First-principles data

Formula; Space group; Case; Functional; Remark; Result
monolayer WSe2 capped with amorphous Al2O3; -; "Se atom (bonded to 3 W at 2.52 Å; 1.6 Å into the monolayer WSe2 from the interface) in a stack"; HSE06 on HSE06+D3(BJ) geometries; one small model of the interface; Se IAO charge (ground state) -0.14 e
a-InGaZnO4 (low density, 5.24 g/cc); -; O atom (bonded to 1 In and 2 Zn at 1.91 to 2.01 Å), defect-free, melt-quenched sample 6; DFT-r2SCAN; "such values missed their lab check; a learned potential made the glass; the sign means little, as η is near 1"; "¹⁷O C_Q -4.64 MHz; ηQ 0.93"
(0001) plane of low quartz (α-SiO2) with a silanol number of 9.7 OH/nm² (all geminal); -; ordered monolayer of the silanetriol C12H28O3Si (O-H* + R-Si(OH)3 → O-Si(OH)2R* + H2O, R = dodecyl), 3.25 molecules per square nanometre, with 2 in the computational cell; rev-vdW-DF2; "this kind of calculation missed its lab check; such changes were mostly too negative; the silanes aren't cross-linked"; vacuum level shift ΔE_vac on coating, excluding band bending 0.32 eV
OH-terminated amorphous Al2O3 (7.2 OH nm⁻²); -; reaction OH* + BuNH2 → C4H10N* + H2O (BuNH2 = butylamine), 1.11 nm² supercell, gas pressure 10 Pa; transition-state theory on rev-vdW-DF2//r2SCAN+rVV10; "this method missed its lab check on sticking probabilities; one patch of a glass that a learned potential made; the slab has a lower form"; "Arrhenius activation energy Ea with the adsorbed state as initial state, T = 250 °C 1.50 eV; base-10 logarithm of the unimolecular rate constant from the adsorbed state in s⁻¹ at 250 °C -1.6; log10 of the backward rate constant (s⁻¹) at 250 °C 9.7; decadic logarithm of the reaction probability per incident molecule at 250 °C -6.2"
OH-terminated amorphous HfO2 (6.7 OH nm⁻²); -; reaction CF3C2H4SH → C3H4F3S* + H* (by S-H scission), in-plane cell area 1.19 nm²; ωB97M-V//r2SCAN+rVV10; "r2SCAN+rVV10 missed its lab check on barriers; one patch of a glass that a learned potential made"; "transition-state energy relative to the adsorbed state 0.26 eV; ETS − E(separated reactants) -0.91 eV"
0.25 ML O(hcp)/Ru(0001)-(2×2); -; "C atom (bonded to 3 H and N; one of 2 alike) of intact adsorbed HNMe2, areal coverage of 0.99 per square nanometer"; PBEsol ΔSCF on r2SCAN+rVV10 geometries; not checked against measurements; core-level C 1s binding-energy shift (relative to C bonded to 3 H and N in gaseous HNMe2, after adding the adsorbate-free surface's work function) -0.75 eV
Sn-substituted HfO2 with the tetragonal P42/nmc structure and an Sn cation fraction of 12.5%; -; zero pressure, one Hf28Sn4O64 SQS; DFT-PBEsol; "not checked against measurements; the tetragonal cell is distorted, and is tetragonal only on average"; "smallest pseudocubic lattice constant 5.059 Å; median of the three pseudocubic lattice parameters 5.067 Å; longest pseudocubic lattice parameter 5.218 Å"
CH4 adsorbed at the fluorinated (10-10) face of wurtzite ZnO, 11.9 F per square nanometre; -; undissociated, 0.75 molecules/nm²; ωB97M-V//r2SCAN+rVV10; "not checked against measurements; the surface is metastable, as it has a lower form"; adsorption energy E_ads (negative = exothermic) -0.20 eV
Si(100)-(2×1), with one H on each dimer atom; -; O atom (bonded to 2 Si of the surface) of reacted N2O (split into N2 (with no bond to the surface) and O (on Si)), coverage 0.85 per nm²; r2SCAN ΔSCF on r2SCAN+rVV10 geometries; other products may be lower; O 1s binding energy (referenced to the vacuum level of the adsorbate-free surface, calibrated to one measured line) 535.99 eV
monoclinic (P21/c) HfO2 with In on 3.12% of the cation sites and Ta on 3.12% of the cation sites; -; stress-free, one quasi-random Hf30InTaO64 cell; r2SCAN+rVV10; -; "effective number of nearest neighbors of In 6.6; average bond distance of In to its bonded neighbors 2.189 Å; effective number of nearest neighbors of Hf 6.7; average bond distance of Hf to its bonded neighbors 2.125 Å; effective number of nearest neighbors of Ta 6.6; average bond distance of Ta to its bonded neighbors 2.043 Å"
Al(N(CH3)3)* decomposition to Al* and N(CH3)3* on aluminum-terminated RuAl(100); -; -; harmonic transition-state theory on optB88-vdW//rev-vdW-DF2; "the same calculation in rev-vdW-DF2 missed its lab check on barriers; only an estimate, as no saddle converged"; "log10 kf(200 °C) in s⁻¹ 11.2; log10 kf(300 °C) in s⁻¹ 11.5; log10 kf(400 °C) in s⁻¹ 11.7"
Mo; Im-3m; jump of one solute Fe atom into a neighboring Mo vacancy, 2.73 Å jump with fractional vector 0.5, 0.5, 0.5; RPBE + a wind-force scattering model; "the same calculation in r2SCAN missed its lab check; the calculated sign isn't robust; its sign is often wrong in transition metals"; electron-wind coefficient K = Z*_wind ρ for current along the jump (negative for a push along the electron flow) -21 micro-ohm cm